Calculated properties

bare MgO(100), surface Mg atom (bonded to 5 O, and to N of the adsorbate; 0.3 Å above the adsorbate-free surface's top heavy atom) beside the adsorbed product of the step SiMe3(NMe2) → SiMe3* + NMe2*, coverage 0.71 per nm² by HSE06 ΔSCF on r2SCAN+rVV10 geometries (remark: its lab check passed, but had no case like this; the product may have lower forms) => magnesium 2p3/2 core-electron binding energy shift (ΔCEBE) from the same level in the substrate 0.07 eV